compound & space group & case & functional & remark & result \\
\hline
Zr4InBi & Cmmm & - & vdW-DF3-opt1 & - & density of states within about 0.4 eV of the Fermi level 0.945 states/eV per atom \\
Co3 Cu4 Ni3 & #156 & $\mathrm{Ir_{Co}}$ (next to 9 Co and 3 Cu), with 16.7% iridium & PBEsol & - & density of states within about 0.4 eV of the Fermi level 0.882 states/eV per atom; spin polarisation near the Fermi level -38.98 %; net spin moment of the cell 11.37 μB; largest spin moment on one atom 1.759 μB \\
Ca2 Ir1 O4 & #65 & - & HSE03 & - & density of states within about 0.4 eV of the Fermi level 0.333 states/eV per atom \\
B2 CoGa & - & - & LDA & - & density of states within about 0.4 eV of the Fermi level 0.630 states/eV per atom \\
Hf1 Se2 Te2 Zr1 & #156 & $\mathrm{v_{Hf}}^{0}$ (next to 6 Te), 48-atom host supercell & r2SCAN-L & doubtful: the cell, or its vacuum, may be too small for this result & density of states within about 0.4 eV of the Fermi level 0.267 states/eV per atom \\
B1 In2 La1 Ru2 & #123 & $\mathrm{C_{B}}$, 1/4 substitution & r2SCAN+SOC & - & density of states within about 0.4 eV of the Fermi level 0.377 states/eV per atom \\
Pt2 Y1 Zn1 & #123 & $\mathrm{v_{Pt}}^{0}$, 32-atom host supercell & HSE06 & - & density of states within about 0.4 eV of the Fermi level 0.229 states/eV per atom \\
Fe1 Pd14 Ta1 & #123 & - & r2SCAN+rVV10 & - & density of states within about 0.4 eV of the Fermi level 0.889 states/eV per atom; spin polarisation near the Fermi level -14.56 %; largest spin moment on one atom 3.605 μB \\
Pt5 S1 Se9 & #156 & - & r2SCAN+D3(BJ) & doubtful & density of states within about 0.4 eV of the Fermi level 0.211 states/eV per atom \\
Co1 Ru1 Si2 Y2 & #115 & $\mathrm{Co_{Y}}^{0}$, 24-atom host supercell & LDA & doubtful: the run may have ended in a false, metastable or unconverged electronic or spin state & density of states within about 0.4 eV of the Fermi level 0.701 states/eV per atom; net spin moment of the cell 0.002 μB; largest spin moment on one atom 0.003 μB \\
HfZrVS6 & R3 & - & rVV10 & - & density of states within about 0.4 eV of the Fermi level 0.438 states/eV per atom; spin polarisation near the Fermi level 85.08 %; largest spin moment on one atom 1.053 μB \\
Hf1 N4 Ta1 Zr2 & #187 & $\mathrm{Hf_{Ta}}^{0}$, 32-atom host supercell & r²SCAN & - & density of states within about 0.4 eV of the Fermi level 0.303 states/eV per atom \\
hexagonal Sb$_2$Te & #164 & - & LDA & - & density of states within about 0.4 eV of the Fermi level 0.165 states/eV per atom \\
Cu1 Ni1 Y1 & #51 & $\mathrm{v_{Y}}^{0}$, 24-atom host supercell & PBEsol & - & density of states within about 0.4 eV of the Fermi level 0.695 states/eV per atom \\
HgBiAs & P3m1 & neutral Hg vacancy, 27-atom cell & r²SCAN & - & density of states within about 0.4 eV of the Fermi level 0.218 states/eV per atom \\
D019 WIr$_3$ & - & $\mathrm{Lu_{W}}$, 1/6 substitution & optB86b-vdW & - & density of states within about 0.4 eV of the Fermi level 0.483 states/eV per atom \\
SrAuBi & F-43m & neutral Bi-on-Au antisite, 24-atom cell & AM05 & - & density of states within about 0.4 eV of the Fermi level 0.329 states/eV per atom \\
Co3 Fe1 Ga2 & #123 & - & TM & - & density of states within about 0.4 eV of the Fermi level 0.433 states/eV per atom; spin polarisation near the Fermi level 3.69 %; largest spin moment on one atom 2.823 μB \\
Sr1 Zn11 & #141 & - & r2SCAN+D4+SOC & - & density of states within about 0.4 eV of the Fermi level 0.181 states/eV per atom \\
LaPtAs & P63/mmc & neutral Pt vacancy, 24-atom cell & r²SCAN & - & density of states within about 0.4 eV of the Fermi level 0.314 states/eV per atom \\
Ni3 Pd1 Pt1 & #12 & - & PBEsol & - & density of states within about 0.4 eV of the Fermi level 1.480 states/eV per atom; spin polarisation near the Fermi level -52.83 %; largest spin moment on one atom 0.801 μB \\
Al1 Nb1 Pd14 & #123 & - & MS0 & - & density of states within about 0.4 eV of the Fermi level 0.955 states/eV per atom \\
B3 Ru2 & #194 & $\mathrm{Ga_{B}}$ (3-fold site), with 4.17% gallium & r²SCAN & - & density of states within about 0.4 eV of the Fermi level 0.206 states/eV per atom \\
Zr2WMo3 & R-3m & neutral W-on-Mo antisite, 24-atom cell & PBEsol & - & density of states within about 0.4 eV of the Fermi level 0.585 states/eV per atom \\